harmonic transition-state theory on optB88-vdW//rev-vdW-DF2 run on reaction Rh(acac)(cod)* + O* → Rh(acac)* + cyclo[CH(O)CH2CH2CHCHCH2CH2CH]* on Rh(211), acac: acetylacetonate, cod: 1,5-cyclooctadiene (remark: the same calculation in rev-vdW-DF2 missed its lab check on barriers; the barrier may be far too high, as the path may not begin at the reactant's lowest pose; only an estimate, as no saddle converged) finished: log10 of the forward rate constant in site⁻¹ s⁻¹ at 200 °C and unit coverages = -6.9, log10 of the forward rate constant in site⁻¹ s⁻¹ at 300 °C and unit coverages = -3.4, log10 of the forward rate constant in site⁻¹ s⁻¹ at 400 °C and unit coverages = -0.9, base-10 logarithm of the per-site reverse rate constant in s⁻¹ at 300 °C and unit coverages = -1.2
optB88-vdW//rev-vdW-DF2 run on reaction AlCpCl2* → AlCpCl* + Cl* on Al/Cu-terminated θ-CuAl2(101) (remark: the same calculation in rev-vdW-DF2 missed its lab check) finished: activation energy from the adsorbed reactant = 0.08 eV, ETS relative to the gas-phase reactant = -1.66 eV
r2SCAN+rVV10 run on m-ZrO₂ (111) slab in vacuum (P21/c, 6 cation layers), bare, doped with 2 Y for Zr and 1 O vacancy per 49 Å² cell, dopants in the second cation layer (remark: this method missed its lab check) finished: yttrium segregation energy with respect to the slab center (negative values favor segregation) = -0.559 eV per Y
ωB97M-V//ωB97X-D3(BJ) run on Cu(Me-amd)(g) + H(g) → Cu(CH₃NC(CH₂)NCH₃)(g) + H₂(g), Me-amd: N,N'-dimethylacetamidinate finished: Eckart tunnelling correction κ for the highest-energy TS at 100 °C = 4.6, Eckart tunnelling correction κ for the highest-energy TS at 200 °C = 2.5, Eckart tunnelling correction κ for the highest-energy TS at 300 °C = 1.9, Eckart tunnelling correction κ for the highest-energy TS at 400 °C = 1.6
r2SCAN-D4//ωB97X-D3(BJ) run on gas-phase proton-transfer reaction Ta(CH₃)₂Cl₂I + HI → Ta(CH₃)Cl₂I₂ + CH₄ (remark: the same calculation in ωB97M-V missed its lab check on activation energies) finished: ΔH‡(298 K) relative to separated reactants on the singlet surface = 26.5 kJ/mol
PBE0-D3(BJ)/SMD//B3LYP-D4 run on aqueous reaction of the OH⁻ ion with GeF₃-NH₂ (a model cluster for the oxidised surface of germanium nitride) that breaks the Ge–N bond, 3 further explicit waters, etchant at 1 mol/L, associative path (remark: this method missed its lab check) finished: G(TS4) − G(separated reactants) for Ge-N cleavage at 25 °C = -77.5 kJ/mol, Gibbs free energy of the product complex relative to the separated reactants at 25 °C = -107.9 kJ/mol
RPBE run on scandium trialuminide [Pm3̄m], L12 structure, under a constant hydrostatic pressure of 4 GPa, in shear on (111) along [11-2], other stresses relaxed, stress and strain counted from the hydrostatic state finished: true shear stress at a shear strain of 1.4% = 1.11 GPa, true shear stress at a shear strain of 3.5% = 2.67 GPa, true shear stress at a shear strain of 7% = 4.79 GPa, true shear stress at a shear strain of 10.5% = 6.09 GPa, true shear stress at a shear strain of 14% = 6.40 GPa, true shear stress at a shear strain of 17.5% = 6.75 GPa
r2SCAN meta-GGA run on amorphous In-Ga-Zn oxide (In:Ga:Zn = 4:1:1), O atom (bonded to 2 In and 1 Ga; 2.76 Å from the defect) at interstitial H (charge +1; as a hydroxyl; nearest metals In at 2.5 Å, Zn at 2.5 Å, In at 2.6 Å, In at 2.8 Å and In at 3.0 Å) (remark: not checked against measurements; a learned potential made the glass; without the cell's charged background, about 0.2 eV higher per unit of positive charge; with the core hole its sign may differ) finished: ΔEB(O 1s, initial state) with respect to the pristine-film O average = 0.39 eV, initial-state O 1s core-level binding energy shift relative to the same atom in the defect-free structure = 0.04 eV
RPBE//rev-vdW-DF2 run on the reaction Al(CH3CH(CH2)CH3)3(g) + RuCp2(g) → RuAl(s) + 2 CpH(g) + 3 CH3C(CH2)CH3(g) + 1/2 H2(g) (remark: this method missed its lab check, putting depositions too far uphill) finished: ΔEel for the reaction = 0.14 eV
HSE06-D3//r2SCAN+rVV10 run on CoCp2 adsorbed on fluorinated bixbyite Y2O3(111), with 3.1 bridging F per nm², coverage 0.52 per nm², intact (remark: not checked against measurements) finished: Ead (negative values indicate attraction to the surface) = -1.41 eV
r2SCAN meta-GGA run on monoclinic hafnium oxide, Cu–Sc complex (Cuᵢ–Sc_{Hf}), net spin 1 μB at charge -1 and 0 μB at charge -2 (remark: one charge is never the lowest (negative U); such values missed their lab check) finished: reorganisation energy λ for q = -1, starting at the q = -2 equilibrium geometry = 0.92 eV, mean number of phonons emitted (Huang–Rhys factor) on relaxing in charge state -1 from the charge -2 geometry = 26, effective mode energy in charge state -1, one-dimensional -1/-2 configuration coordinate = 28 meV, reorganisation energy λ for q = -2, starting at the q = -1 equilibrium geometry = 0.83 eV, mean number of phonons emitted (Huang–Rhys factor) on relaxing in charge state -2 from the charge -1 geometry = 22, effective mode energy in charge state -2, one-dimensional -1/-2 configuration coordinate = 29 meV
r2SCAN meta-GGA run on amorphous 1:3:2 indium-gallium-zinc oxide, O atom (bonded to 3 Ga; 2.70 Å from the defect) at interstitial H (charge -1; as H on metal; nearest metals Ga at 1.8 Å, In at 2.1 Å, Ga at 2.5 Å, Zn at 2.6 Å and Ga at 2.6 Å) (remark: not checked against measurements; a learned potential made the glass; usually not the lowest form at this charge; without the cell's charged background, about 0.2 eV higher per unit of positive charge; with the core hole its sign may differ) finished: ΔEB(O 1s, initial state) with respect to the pristine-film O average = 0.45 eV, initial-state O 1s core-level binding energy shift relative to the same atom in the defect-free structure = -0.17 eV
rev-vdW-DF2 run on the reaction Ir(C2H4)2(Cp)* → Ir(C2H4)2* + (Cp)* on Ir(111) precovered with 5.0 O per nm², 1.61 nm² cell (remark: the saddle is mainly another motion than the bond's breaking) finished: iridium-carbon distance in the activated complex (bond being broken) = 2.16 Å, rigid-slab imaginary frequency at the first-order saddle point, given as a positive number = 39 1/cm, net Bader charge of the adsorbate at the transition state = 0.28 e, zero-point energy correction to the forward activation energy = -0.09 eV
r2SCAN meta-GGA run on quartz (silica) [P3₂21], Zr–As complex (Zr_{Si}–As_{Si}), net spin 1 μB at charge 0 and 0 μB at charge -1 (remark: one charge is never the lowest (negative U); this method missed its lab check) finished: trap level Et − Ev (-1/0) = 2.84 eV, trap depth Ec − Et (-1/0) = 3.77 eV
r2SCAN meta-GGA run on amorphous In-Ga-Zn oxide (In:Ga:Zn = 3:2:1), Ga atom (bonded to 4 O; 3.96 Å from the defect) at an O vacancy holding one H (charge +1; as H on metal; the missing O was bonded to 1 In, 1 Ga and 2 Zn; nearest metals In at 2.0 Å, Zn at 2.1 Å, Zn at 2.3 Å, Ga at 2.5 Å and In at 3.6 Å) (remark: not checked against measurements; a learned potential made the glass; includes a lasting rearrangement of the glass; without the cell's charged background, about 0.2 eV higher per unit of positive charge; with the core hole its sign may differ) finished: ΔEB(Ga 1s, initial state) with respect to the pristine-film Ga average = 0.33 eV, initial-state Ga 1s core-level binding energy shift relative to the same atom in the defect-free structure = 0.11 eV
B3LYP-D4/C-PCM run on intermediate in the aqueous cleavage of the Si-N bond of Si(CH3)2(NH2)-NHSiH3 (a cluster model of SiCN) by OH⁻ with N(CH3)4⁺, 3 further explicit waters, etchant at 1 mol/L, its parts already together, associative path; at this point: adduct finished: length of the Si–N bond to the leaving group = 1.772 Å, d(Si–O) of the new bond = 2.006 Å, angle between the newly bound group and the leaving group at the reaction center = 83 deg